DFT results

DFT (r2SCAN) predicts that Mn6Ge2N (P-4m2) has a volume of 13.7 Å³ per atom.

DFT (r2SCAN) predicts that Na4MnPu3S8 (R-3m) has a states at the Fermi level of 0.50 per eV per atom.

DFT (r2SCAN) gives Fe2SbSe3 (Pm) a mean Bader charge (Fe) of 0.79 e, a mean Bader charge (Sb) of 0.31 e and a mean Bader charge (Se) of -0.63 e.

r2SCAN+SOC predicts that BaLuAgSe3 (Cmcm) has a valence split off energy of 0.33 eV, a valence spin splitting of 0.00 meV, a valence spin splitting coefficient α of 0.00 eV Å, a conduction spin splitting of 0.00 meV and a conduction spin splitting coefficient α of 0.00 eV Å.